Simulation summary

Compound & Symmetry & Case & Functional & Remark & Ratio of step energies (this one's per length to that of the step along [-12-10]) & Step formation energy per length (extrapolated to an isolated step from terraces 3.7 to 13.5 Å wide) [meV/Å] \\
\hline
Co & P63/mmc & step along [0001] on the (10-10) surface, unreconstructed, one layer high & r2SCAN+rVV10 on rescaled PBEsol geometries & this method missed its lab check & 0.94 & 122.3 \\